PBE+D3(BJ) predicts that Al4N3Sb (P3m1) (remark: doubtful: the cells may differ in a second way, such as a distortion that only some of them made, so their differences needn't come from the stated change) has a density of states within about 0.4 eV of the Fermi level of 0.111 states/eV per atom.